Calculated properties

Ba4Sb2N (I4/mmm) / r2SCAN+rVV10 / saturation magnetic polarisation J_s 0.034 T / degree of spin polarisation at the Fermi energy -24 %